Crystal	Symmetry	Case	Functional	Result
RbCo2Se3	Cmcm	at 300 K	r2SCAN	frequency below which heat is carried (50%) 47 cm-1; frequency below which heat is carried (90%) 174 cm-1
RuIn3	No. 136	-	r2SCAN	strongest infrared line 246 cm-1; strongest infrared line's intensity 538 km/mol; total infrared intensity 2112 km/mol; highest polar longitudinal frequency 266 cm-1
L12 FePt3	Pm-3m	-	r2SCAN	mean linear thermal expansion at 300 K 9.9 ppm/K; mean linear thermal expansion from 300 to 1000 K 10.2 ppm/K; fully quasi harmonic thermal expansion at 300 K 10.6 ppm/K; electrons part of thermal expansion 0.1 ppm/K; mean Gruneisen parameter at 300 K 2.63; thermal pressure at 300 K 7.3 MPa/K
Ca2GeSe3	Immm	-	r²SCAN+SOC	undoped conductivity over relaxation time (a, 900 K) 0.00023 ×10¹⁸ per Ω m s; undoped conductivity over relaxation time (b, 900 K) 0.0077 ×10¹⁸ per Ω m s; undoped conductivity over relaxation time (c, 900 K) 6.7e-05 ×10¹⁸ per Ω m s
NaLi2AsO4	No. 31	electrons as charge carriers	HSE06+SOC	Seebeck coefficient at 600 K (doping 1e+18 per cm³) -498 μV/K; Seebeck coefficient at 600 K (doping 1e+19 per cm³) -302 μV/K; Seebeck coefficient at 600 K (doping 1e+20 per cm³) -127 μV/K
ordered Ga0.25Al0.75Sb	No. 215	-	r2SCAN	band edge's slope at 300 K (conduction edge at a fixed lattice) -0.11 meV/K; band edge's zero point shift (conduction edge at a fixed lattice) -14 meV; band edge's shift at 300 K (conduction edge at a fixed lattice) -40 meV
Y3Cu3Sb4	I-43d	-	r2SCAN	highest mode slope 4.8 cm-1/GPa; highest mode Gruneisen parameter 1.91; least Gruneisen parameter of modes from 50 cm-1 1.2; bulk modulus 82 GPa
ordered Ga0.125Al0.875N	No. 8	-	r2SCAN	band edge's slope at 300 K (valence edge at a fixed lattice) 0.18 meV/K; band edge's zero point shift (valence edge at a fixed lattice) 189 meV; band edge's shift at 300 K (valence edge at a fixed lattice) 214 meV